Calculated properties

crystal & system & theory & remark & result \\
\hline
clean Cu(111) surface & tetrakis(ethylmethylamido)hafnium adsorbed on a full inhibitor layer of acetylacetone (enol) (bound by Hacac → C5H7O2* + ½ H2; 2.7 per nm²), less one molecule per cell,, 1.48 nm² supercell, gas pressure 10 Pa & transition-state theory on optB88-vdW//r²SCAN+rVV10 & not checked against measurements; with estimated vibrations & lg θ$_{eq}$ for molecular adsorption at 250 °C, with no reactions considered -3.7 \\
clean W(110) surface & methoxo(methyl)bis(methylcyclopentadienyl)hafnium adsorbed on a full inhibitor layer of trimethoxy(propyl)silane (bound by Si(nPr)(OMe)3 → SiC5H13O2* + CH2O* + ½ H2; 2.0 per nm²), less one molecule per cell,, 1.48 nm² supercell, gas pressure 10 Pa & transition-state theory on optB88-vdW//r²SCAN+rVV10 & not checked against measurements; the reference layer relaxed to a lower form; with estimated vibrations & lg θ$_{eq}$ for molecular adsorption at 250 °C, with no reactions considered -1.0 \\
bare TiN(100) slab & tricarbonyl(trimethylenemethane)ruthenium adsorbed on a full inhibitor layer of acetic acid (bound by AcOH → C2H3O2* + ½ H2; 5.6 per nm²), less one molecule per cell,, 1.78 nm² supercell, gas pressure 10 Pa & transition-state theory on rev-vdW-DF2//r²SCAN+rVV10 & not checked against measurements; with estimated vibrations & lg θ$_{eq}$ for molecular adsorption at 250 °C, with no reactions considered -5.9 \\
amorphous HfO$_2$ with 6.7×10¹⁴ OH/cm² & dichlorobis(cyclopentadienyl)hafnium adsorbed, 1.19 nm² supercell, gas pressure 10 Pa & transition-state theory on optB88-vdW//r²SCAN+rVV10 & not checked against measurements; one patch of a glass that a learned potential made & lg θ$_{eq}$ for molecular adsorption at 250 °C, with no reactions considered -0.4 \\
bare Mo(110) & Mo(CO)6 adsorbed on a full inhibitor layer of 1,3-dimethylimidazol-2-ylidene (bound by IMe → C5H7N2* + ½ H2; 2.6 per nm²), less one molecule per cell,, 1.54 nm² cell, gas at 10 Pa & transition-state theory on optB88-vdW//r²SCAN+rVV10 & not checked against measurements; with estimated vibrations & lg θ$_{eq}$ for molecular adsorption at 250 °C, with no reactions considered -8.4 \\
β-Si3N4(0001) with 6.0 OH and 6.0 NH per nm² & tetrakis(dimethylamido)hafnium adsorbed, 1.50 nm² cell, gas at 10 Pa & transition-state theory on rev-vdW-DF2//r²SCAN+rVV10 & not checked against measurements; the slab has a lower form & lg θ$_{eq}$ for molecular adsorption at 250 °C, with no reactions considered -9.1 \\
amorphous SiO$_2$ with 4.1×10¹⁴ OH/cm² & bis(cyclopentadienyl)ruthenium adsorbed on a full inhibitor layer of acetic acid (bound by AcOH + OH* → C2H3O2* + H2O; 3.4 per nm²), 1.45 nm² supercell, gas pressure 10 Pa & transition-state theory on rev-vdW-DF2//r²SCAN+rVV10 & not checked against measurements; one patch of a glass that a learned potential made; the slab has a lower form; with estimated vibrations & lg θ$_{eq}$ for molecular adsorption at 250 °C, with no reactions considered -7.5 \\
bare Ru(0001) & tricarbonyl(trimethylenemethane)ruthenium adsorbed on a full inhibitor layer of butanethiol (bound by BuSH → C4H9S* + ½ H2; 5.7 per nm²), less one molecule per cell,, 1.57 nm² cell, gas at 10 Pa & transition-state theory on rev-vdW-DF2//r²SCAN+rVV10 & not checked against measurements; the adsorbed precursor has a lower state, perhaps behind a barrier; with estimated vibrations & lg θ$_{eq}$ for molecular adsorption at 250 °C, with no reactions considered -10.0 \\
amorphous Al$_2$O$_3$ with 7.2×10¹⁴ OH/cm² & bis(tert-butylimido)bis(dimethylamido)molybdenum adsorbed, 2.22 nm² supercell, gas pressure 10 Pa & transition-state theory on ωB97M-V//r²SCAN+rVV10 & not checked against measurements; includes a surface proton's move; one patch of a glass that a learned potential made; the slab has a lower form & lg θ$_{eq}$ for molecular adsorption at 250 °C, with no reactions considered -3.9 \\
hydroxylated monoclinic ZrO2(-111), with 4.5 bridging OH per nm² & MoO2Cl2 adsorbed on a full inhibitor layer of (dimethylamino)trimethylsilane (bound by SiMe3(NMe2) + H* → SiC3H9* + C2H7N; 3.0 per nm²), less one molecule per cell,, 1.33 nm² cell, gas at 10 Pa & transition-state theory on HSE06-D3(BJ)//r²SCAN+rVV10 & not checked against measurements; with estimated vibrations & lg θ$_{eq}$ for molecular adsorption at 400 °C, with no reactions considered 0.0 \\